## yttrium scandium indium nitride YSc2In3N6 (space group No. 12), +0.8% uniaxial strain along [010]
DFT-PBEsol results
calculated band-gap energy: 0.2 eV

## zinc-blende GaAs
DFT-HSE06 results
calculated band-gap energy: 1.4 eV
lab value: band gap = 1.43 eV (sphalerite, at Γ)

## GeSiN2O (space group No. 9), Cc order with 71% unlike pairs
DFT-PBEsol results
calculated band-gap energy: 3.8 eV

## Cu2HOI (space group No. 62)
DFT-PBE results
calculated band-gap energy: 0.4 eV

## HfSnS2Se2, sheet
DFT-r2SCAN results
remark: doubtful: so small a gap may close between the k-points
calculated band-gap energy: 0.1 eV

## Ga3AlP3As (space group No. 38), +1.2% uniaxial strain along [100]
PBE0@PBE results
calculated band-gap energy: 2.7 eV

## Hf3Ta3BC5 (space group No. 8), +0.8% biaxial strain in the (001) plane
DFT-PBE results
calculated band-gap energy: 0.0 eV

## scandium aluminum oxide ScAlO3 (space group No. 155), R3 order with 43% unlike pairs
HSEsol results
calculated band-gap energy: 6.2 eV

## Ga2AlPAs2 (space group No. 6)
r2SCAN+rVV10 results
calculated band-gap energy: 1.7 eV

## Si2VMo2N5 (space group No. 160), +0.75% uniaxial strain along [0001]
DFT (LDA) results
calculated band-gap energy: 0.0 eV

## platinum palladium nickel silicide PtPd4NiSi3 (space group No. 6)
DFT-r2SCAN results
calculated band-gap energy: 0.0 eV

## B2NP (space group No. 160), Pm order with 50% unlike pairs
DFT-r2SCAN results
calculated band-gap energy: 0.5 eV

## Zr2HfSiO8 (space group I-4m2)
DFT-HSE06 results
calculated band-gap energy: 5.8 eV

## copper aluminum boride CuAl2B6 (space group No. 166)
DFT-PBE results
calculated band-gap energy: 0.0 eV

## K2CaH2Br2 (space group No. 123)
HSE03 results
calculated band-gap energy: 4.5 eV

## BiSbSe3, sheet
PBE+D3(BJ) results
calculated band-gap energy: 0.7 eV